| formula | case | theory | valence band maximum below the vacuum level [eV] |
|---|---|---|---|
| LiBr | two-dimensional crystal | DFT (PBE) | 7.31 |
| WSe2 | two-dimensional crystal, fixed WS2 cell | HSE06@PBE | 5.14 |